According to r²SCAN+rVV10, Rb2CaH4(001) (I4/mmm) on an InGaSb2(001) (P-4m2) [zincblende (100)] substrate has a work of interfacial separation of 0.51 J/m2, a shortest interatomic distance across the interface of 1.79 angstrom and an interfacial dipole energy of -2.63 eV.
At the r²SCAN+rVV10 level, CaCrO4(101) (I41/amd) on an Al2O3(100) (C2/m) substrate shows a work of interfacial separation of 0.77 J/m2, a shortest interatomic distance across the interface of 1.97 angstrom and an interfacial dipole energy of -1.39 eV.